Calculated properties

Calculations on N on O's site in amorphous InGaZnO4 (mean over sites, Fermi level at the conduction band minimum, against ½N2 and ½O2) with DD-PBE0 (remark: a learned potential made the glass; not checked against measurements, and a related check on crystals missed; a single hole may be bound too weakly) yield a formation energy (charge 0) of 4.72 eV. Calculations on N on O's site in amorphous In-Ga-Zn oxide (In:Ga:Zn = 3:2:1) (at an O site originally bonded to In at 2.08 Å, In at 2.13 Å, In at 2.27 Å, Fermi level at the conduction band minimum, against ½N2 and ½O2) with DD-PBE0 (remark: a learned potential made the glass; not checked against measurements, and a related check on crystals missed; one site in one model) yield a formation energy (charge +1) of 5.46 eV and a formation energy (charge -1) of 3.25 eV. With HISS, we obtain for the N dopant at the O site of amorphous In-Ga-O with cation ratio In:Ga = 3:1 (oxygen position formerly bound to gallium (1.93 Å) and indium (2.14, 2.16, 2.27 Å), electron chemical potential at the CBM, atomic references ½N$_2$ and ½O$_2$) (remark: a learned potential made the glass; not checked against measurements, and a related check on crystals missed; a single hole may be bound too weakly; one site in one model) a formation energy (charge 0) of 4.89 eV. Calculations on atomic O adsorbed on Mo/N-terminated β-Mo2N(001) with r²SCAN+rVV10//rev-vdW-DF2 (remark: the same calculation in rev-vdW-DF2 missed its lab check) yield a formation energy (against H2O(g) and H2(g)) of -0.90 eV.